Relaxed structures from a DFT study of Pd on Si's site in SiGe (F-43m); an ordered alloy

They can include metastable forms, forms that only their symmetry keeps from distorting, and reference structures, such as a clean host or a free molecule. Many lattices were held, and may come from another functional. Learned potentials proposed many of the starting structures, and made any amorphous part.

A supercell with the defect (108 Ge, 1 Pd and 107 Si atoms, charge -1, net moment 1 μB), relaxed in HSE06:
216
Lattice="-0.0001 0 -16.6403 16.6402 0 0.0001 0 -16.6402 0" pbc="T T T"
Ge 11.093 -11.081 -16.638
Ge 2.774 -8.311 -16.638
Ge 8.331 -8.348 -16.633
Ge 5.597 -5.59 -16.627
Ge 11.08 -5.56 -16.635
Ge 0.015 -5.51 -16.638
Ge 2.897 -2.798 -16.633
Ge 8.321 -2.777 -16.636
Ge 13.83 -2.785 -16.631
Ge 5.55 -0.014 -16.633
Si 1.37 -15.352 -15.364
Si 6.935 -15.26 -15.256
Si 12.475 -15.253 -15.256
Si 4.146 -12.5 -15.265
Si 9.709 -12.478 -15.254
Si 15.258 -12.492 -15.267
Si 1.387 -9.707 -15.256
Si 6.925 -9.721 -15.252
Si 12.498 -9.707 -15.256
Si 15.271 -6.914 -15.26
Si 1.452 -4.144 -15.274
Si 15.231 -1.393 -15.274
Si 9.707 -6.952 -15.245
Si 4.168 -6.937 -15.245
Si 6.951 -4.174 -15.239
Si 12.457 -4.169 -15.244
Si 4.219 -1.432 -15.228
Si 9.704 -1.388 -15.249
Ge 0.012 -13.921 -13.925
Ge 5.541 -13.877 -13.876
Ge 11.092 -13.866 -13.865
Ge 2.771 -11.107 -13.876
Ge 8.318 -11.098 -13.866
Ge 13.883 -11.102 -13.87
Ge 0.005 -8.315 -13.868
Ge 5.543 -8.334 -13.86
Ge 11.111 -8.328 -13.863
Ge 2.773 -5.561 -13.853
Ge 8.332 -5.56 -13.852
Ge 13.871 -5.544 -13.869
Ge 0.018 -2.773 -13.911
Ge 11.08 -2.778 -13.853
Ge 2.774 -0.032 -13.915
Ge 8.321 -0.001 -13.859
Ge 13.854 -0.011 -13.872
Ge 5.594 -2.784 -13.828
Si 4.143 -15.271 -12.509
Si 9.708 -15.254 -12.478
Si 15.258 -15.266 -12.501
Si 1.383 -12.509 -12.511
Si 6.929 -12.487 -12.484
Si 12.485 -12.48 -12.484
Si 4.156 -9.719 -12.477
Si 9.709 -9.709 -12.481
Si 15.259 -9.706 -12.484
Si 1.396 -6.948 -12.466
Si 6.929 -6.939 -12.474
Si 12.491 -6.934 -12.479
Si 4.168 -4.168 -12.478
Si 9.708 -4.168 -12.461
Si 15.273 -4.151 -12.503
Si 1.389 -1.393 -12.502
Si 6.96 -1.393 -12.452
Si 12.477 -1.391 -12.477
Ge 2.771 -13.88 -11.111
Ge 8.316 -13.869 -11.094
Ge 13.88 -13.869 -11.11
Ge 0.003 -11.106 -11.112
Ge 5.546 -11.1 -11.092
Ge 11.095 -11.095 -11.095
Ge 2.776 -8.334 -11.078
Ge 8.322 -8.322 -11.092
Ge 13.875 -8.321 -11.091
Ge 5.543 -5.551 -11.08
Ge 0.006 -5.542 -11.101
Ge 11.111 -5.55 -11.085
Ge 2.773 -2.775 -11.104
Ge 8.33 -2.781 -11.065
Ge 13.885 -2.774 -11.104
Ge 0.008 -0.007 -11.11
Ge 5.533 -0.006 -11.107
Ge 11.096 0 -11.092
Si 1.386 -15.257 -9.712
Si 6.916 -15.254 -9.717
Si 12.49 -15.251 -9.717
Si 4.152 -12.486 -9.714
Si 9.705 -12.48 -9.71
Si 15.256 -12.48 -9.714
Si 1.382 -9.711 -9.703
Si 6.932 -9.707 -9.706
Si 12.481 -9.705 -9.708
Si 4.155 -6.934 -9.692
Si 9.709 -6.932 -9.705
Si 15.26 -6.925 -9.708
Si 1.387 -4.156 -9.706
Si 6.924 -4.16 -9.691
Si 12.498 -4.157 -9.707
Si 4.153 -1.387 -9.708
Si 9.713 -1.385 -9.703
Si 15.26 -1.384 -9.711
Ge 13.871 -16.636 -8.324
Ge 0.001 -13.865 -8.325
Ge 5.533 -13.869 -8.32
Ge 11.098 -13.865 -8.332
Ge 2.772 -11.093 -8.322
Ge 8.318 -11.093 -8.32
Ge 13.871 -11.089 -8.325
Ge 0.004 -8.3 -8.31
Ge 5.546 -8.32 -8.314
Ge 11.095 -8.318 -8.319
Ge 2.771 -5.534 -8.305
Ge 8.318 -5.548 -8.316
Ge 13.883 -5.542 -8.311
Ge 0.005 -2.765 -8.314
Ge 5.531 -2.77 -8.307
Ge 11.095 -2.775 -8.331
Ge 2.77 0 -8.316
Ge 8.31 0.001 -8.338
Si 9.695 -15.248 -6.952
Si 12.465 -1.378 -6.951
Si 4.155 -15.255 -6.924
Si 15.257 -15.25 -6.933
Si 1.386 -12.476 -6.937
Si 6.923 -12.477 -6.937
Si 12.48 -12.475 -6.939
Si 4.152 -9.7 -6.929
Si 9.705 -9.704 -6.934
Si 15.256 -9.697 -6.936
Si 1.382 -6.902 -6.904
Si 6.929 -6.93 -6.927
Si 12.485 -6.928 -6.934
Si 9.709 -4.159 -6.936
Si 4.145 -4.147 -6.91
Si 15.259 -4.146 -6.92
Si 1.383 -1.379 -6.917
Si 6.936 -1.385 -6.938
Ge 11.073 -16.634 -5.565
Ge 8.319 -13.858 -5.558
Ge 13.863 -13.862 -5.552
Ge 0 -11.086 -5.552
Ge 13.838 -2.767 -5.567
Ge 16.637 -16.626 -5.53
Ge 2.757 -13.868 -5.543
Ge 5.534 -11.092 -5.545
Ge 11.098 -11.083 -5.549
Ge 2.772 -8.303 -5.536
Ge 8.317 -8.319 -5.545
Ge 13.879 -8.303 -5.546
Ge 0.011 -5.489 -5.491
Ge 5.541 -5.538 -5.536
Ge 11.092 -5.546 -5.548
Ge 8.319 -2.775 -5.55
Ge 2.77 -2.75 -5.511
Ge 5.556 -0.002 -5.547
Si 6.939 -15.248 -4.166
Si 12.446 -15.236 -4.179
Si 4.158 -12.487 -4.158
Si 9.695 -12.462 -4.167
Si 15.255 -12.477 -4.166
Si 1.386 -9.701 -4.158
Si 6.917 -9.697 -4.16
Si 12.489 -9.697 -4.164
Si 9.708 -6.934 -4.16
Si 6.935 -4.157 -4.154
Si 12.475 -4.157 -4.16
Si 9.702 -1.384 -4.165
Si 15.193 -1.358 -4.186
Si 1.41 -15.275 -4.135
Si 4.144 -6.908 -4.144
Si 15.257 -6.914 -4.148
Si 1.369 -4.054 -4.057
Si 4.171 -1.365 -4.136
Ge 13.815 -16.619 -2.794
Ge 5.566 -13.86 -2.772
Ge 16.635 -13.876 -2.791
Ge 11.073 -13.849 -2.779
Ge 2.771 -11.096 -2.774
Ge 8.313 -11.074 -2.775
Ge 13.871 -11.088 -2.777
Ge 0.008 -8.304 -2.767
Ge 5.534 -8.306 -2.767
Ge 11.095 -8.322 -2.774
Ge 8.32 -5.554 -2.772
Ge 13.848 -5.548 -2.764
Ge 5.55 -2.781 -2.758
Ge 11.082 -2.774 -2.776
Ge 8.319 0.001 -2.775
Ge 2.776 -5.504 -2.741
Ge 16.52 -2.641 -2.701
Ge 2.776 -0.028 -2.726
Si 4.181 -15.266 -1.406
Si 9.702 -15.249 -1.389
Si 15.185 -15.215 -1.418
Si 1.382 -12.493 -1.395
Si 6.94 -12.47 -1.388
Si 12.462 -12.46 -1.395
Si 4.154 -9.705 -1.386
Si 9.713 -9.709 -1.388
Si 15.26 -9.703 -1.389
Si 6.962 -6.963 -1.38
Si 1.389 -6.914 -1.38
Si 12.474 -6.939 -1.38
Si 9.704 -4.165 -1.385
Si 15.226 -4.149 -1.379
Si 6.938 -1.389 -1.384
Si 12.464 -1.384 -1.389
Si 4.228 -4.197 -1.343
Pd 1.419 -1.454 -1.31
Ge 16.516 -0.057 -0.142
Ge 11.082 -16.638 0.001
Ge 2.773 -13.895 -0.024
Ge 8.319 -13.864 0.002
Ge 13.833 -13.841 -0.005
Ge 0.005 -11.098 -0.007
Ge 5.533 -11.104 -0.002
Ge 13.884 -8.31 0.002

A supercell with the defect (108 Ge, 1 Pd and 107 Si atoms, charge -1, net moment 3 μB), relaxed in HSE06:
216
Lattice="-0.0001 0 -16.6403 16.6402 0 0.0001 0 -16.6402 0" pbc="T T T"
Ge 11.087 -16.633 -16.624
Si 1.383 -15.258 -15.257
Si 6.936 -15.253 -15.253
Si 12.466 -15.251 -15.25
Si 4.16 -12.48 -15.253
Si 9.707 -12.483 -15.253
Si 15.25 -12.484 -15.257
Si 1.385 -9.706 -15.254
Si 6.934 -9.707 -15.253
Si 12.48 -9.706 -15.254
Si 4.159 -6.932 -15.254
Si 9.711 -6.929 -15.257
Si 15.252 -6.929 -15.255
Si 1.382 -4.159 -15.255
Si 6.938 -4.156 -15.258
Si 12.493 -4.155 -15.258
Si 4.16 -1.387 -15.254
Si 9.705 -1.372 -15.251
Si 15.249 -1.4 -15.258
Ge 5.547 -13.868 -13.868
Ge 11.098 -13.856 -13.855
Ge 16.638 -13.869 -13.869
Ge 2.772 -11.093 -13.868
Ge 8.321 -11.094 -13.868
Ge 13.868 -11.094 -13.868
Ge 5.546 -8.318 -13.868
Ge 11.093 -8.318 -13.867
Ge 16.638 -8.317 -13.869
Ge 13.859 -5.551 -13.863
Ge 2.771 -5.545 -13.869
Ge 8.322 -5.545 -13.869
Ge 0.004 -2.766 -13.863
Ge 5.547 -2.774 -13.868
Ge 11.095 -2.771 -13.88
Ge 2.772 0 -13.867
Ge 8.31 -0.004 -13.855
Ge 13.865 -0.001 -13.879
Si 4.16 -15.254 -12.481
Si 9.707 -15.254 -12.481
Si 15.25 -15.257 -12.484
Si 1.385 -12.481 -12.482
Si 6.935 -12.481 -12.48
Si 12.481 -12.472 -12.472
Si 4.16 -9.707 -12.481
Si 9.707 -9.706 -12.481
Si 15.253 -9.706 -12.481
Si 1.385 -6.932 -12.482
Si 6.934 -6.932 -12.482
Si 12.48 -6.937 -12.476
Si 4.159 -4.16 -12.482
Si 9.711 -4.156 -12.484
Si 15.252 -4.158 -12.485
Si 1.391 -1.387 -12.476
Si 6.926 -1.387 -12.472
Si 12.48 -1.386 -12.486
Ge 2.772 -13.866 -11.094
Ge 8.321 -13.868 -11.092
Ge 13.868 -13.868 -11.094
Ge -0.001 -11.093 -11.095
Ge 5.547 -11.094 -11.094
Ge 11.093 -11.09 -11.089
Ge 2.772 -8.319 -11.095
Ge 8.32 -8.319 -11.095
Ge 13.867 -8.322 -11.092
Ge 5.546 -5.546 -11.095
Ge 11.093 -5.546 -11.095
Ge 16.638 -5.545 -11.096
Ge 2.775 -2.773 -11.092
Ge 8.321 -2.774 -11.094
Ge 13.865 -2.772 -11.096
Ge -0.001 0 -11.095
Ge 5.543 0.001 -11.089
Ge 11.095 -0.002 -11.095
Si 1.386 -15.254 -9.707
Si 6.935 -15.254 -9.705
Si 12.481 -15.255 -9.706
Si 4.16 -12.481 -9.706
Si 9.708 -12.482 -9.705
Si 15.254 -12.48 -9.707
Si 1.386 -9.707 -9.707
Si 6.934 -9.707 -9.706
Si 12.481 -9.706 -9.707
Si 4.16 -6.933 -9.707
Si 9.707 -6.933 -9.707
Si 15.253 -6.932 -9.708
Si 1.385 -4.16 -9.708
Si 6.934 -4.16 -9.707
Si 12.48 -4.159 -9.707
Si 4.159 -1.387 -9.707
Si 9.708 -1.387 -9.706
Si 15.253 -1.387 -9.707
Ge -0.001 -13.868 -8.319
Ge 5.548 -13.867 -8.318
Ge 11.094 -13.869 -8.317
Ge 2.773 -11.094 -8.32
Ge 8.321 -11.095 -8.318
Ge 13.868 -11.09 -8.324
Ge -0.001 -8.318 -8.32
Ge 5.547 -8.32 -8.32
Ge 11.092 -8.325 -8.324
Ge 2.772 -5.546 -8.32
Ge 8.321 -5.546 -8.32
Ge 13.867 -5.546 -8.32
Ge -0.001 -2.774 -8.32
Ge 5.543 -2.774 -8.324
Ge 11.095 -2.773 -8.318
Ge 2.778 0.001 -8.324
Ge 8.322 -0.001 -8.317
Ge 13.867 -0.001 -8.317
Si 4.162 -15.254 -6.932
Si 9.713 -15.26 -6.925
Si 15.254 -15.254 -6.931
Si 1.387 -12.481 -6.932
Si 6.936 -12.483 -6.93
Si 12.481 -12.474 -6.94
Si 4.161 -9.707 -6.933
Si 9.708 -9.709 -6.932
Si 15.254 -9.707 -6.933
Si 1.385 -6.932 -6.932
Si 6.934 -6.933 -6.933
Si 12.481 -6.941 -6.941
Si 4.16 -4.16 -6.933
Si 9.707 -4.161 -6.931
Si 15.249 -4.156 -6.929
Si 1.395 -1.387 -6.941
Si 6.927 -1.388 -6.94
Si 12.48 -1.387 -6.927
Ge 13.862 -13.859 -5.554
Ge 11.097 -5.559 -5.557
Ge 8.312 -2.768 -5.554
Ge 0.012 -0.004 -5.557
Ge 2.775 -13.868 -5.545
Ge 8.324 -13.871 -5.543
Ge -0.001 -11.094 -5.546
Ge 5.548 -11.095 -5.546
Ge 11.094 -11.096 -5.545
Ge 2.773 -8.319 -5.547
Ge 8.321 -8.322 -5.546
Ge 13.868 -8.32 -5.546
Ge 5.547 -5.546 -5.546
Ge 16.638 -5.545 -5.544
Ge 2.773 -2.774 -5.546
Ge 13.865 -2.771 -5.533
Ge 5.549 -0.001 -5.545
Ge 11.098 -0.005 -5.528
Si 1.386 -15.253 -4.16
Si 6.941 -15.261 -4.153
Si 12.499 -15.257 -4.157
Si 4.162 -12.481 -4.159
Si 9.714 -12.488 -4.153
Si 15.254 -12.483 -4.16
Si 1.386 -9.706 -4.16
Si 6.935 -9.709 -4.159
Si 12.481 -9.708 -4.159
Si 4.16 -6.933 -4.16
Si 9.707 -6.933 -4.16
Si 15.249 -6.929 -4.155
Si 1.382 -4.156 -4.156
Si 6.936 -4.161 -4.16
Si 12.466 -4.163 -4.162
Si 4.161 -1.387 -4.159
Si 9.71 -1.405 -4.157
Si 15.256 -1.373 -4.162
Ge 13.884 -16.633 -2.781
Ge 0.012 -13.856 -2.769
Ge 5.549 -13.869 -2.773
Ge 11.098 -13.885 -2.769
Ge 2.778 -11.09 -2.774
Ge 8.322 -11.096 -2.773
Ge 13.867 -11.096 -2.772
Ge 0 -8.318 -2.773
Ge 5.543 -8.325 -2.774
Ge 11.095 -8.319 -2.772
Ge 8.31 -5.559 -2.769
Ge 2.772 -5.546 -2.773
Ge 13.865 -5.534 -2.772
Ge 5.549 -2.773 -2.772
Ge 11.085 -2.791 -2.781
Ge 16.627 -2.771 -2.772
Ge 2.772 -0.001 -2.772
Ge 8.339 -0.005 -2.769
Si 4.161 -15.254 -1.386
Si 9.71 -15.257 -1.368
Si 15.257 -15.251 -1.401
Si 1.395 -12.472 -1.386
Si 6.927 -12.474 -1.385
Si 12.481 -12.486 -1.386
Si 4.159 -9.706 -1.386
Si 9.708 -9.708 -1.386
Si 15.253 -9.706 -1.386
Si 1.391 -6.937 -1.386
Si 6.925 -6.942 -1.386
Si 12.48 -6.928 -1.387
Si 4.16 -4.159 -1.387
Si 9.704 -4.163 -1.401
Si 15.249 -4.155 -1.373
Si 1.381 -1.386 -1.387
Si 6.939 -1.387 -1.386
Pd 12.473 -1.382 -1.399
Ge 2.773 -13.868 0.001
Ge 8.313 -13.859 -0.005
Ge 13.865 -13.88 -0.002
Ge -0.001 -11.094 0.001
Ge 5.543 -11.09 0.001
Ge 11.095 -11.096 0
Ge 2.775 -8.322 0
Ge 8.321 -8.32 0.001
Ge 13.866 -8.317 -0.001
Ge 0.004 -5.551 -0.007
Ge 5.547 -5.545 0.001
Ge 11.095 -5.534 -0.002
Ge 2.771 -2.772 -0.002
Ge 8.333 -2.771 -0.002
Ge 13.865 -2.771 -0.002
Ge 5.549 -0.001 -0.001
Ge 16.628 -0.001 -0.002
